Calculated properties

BLYP predicts that MgRh5Zn4 [P4/mmm] has an electronic density of states near the Fermi level (within about 0.2 eV) of 0.645 states/eV per atom.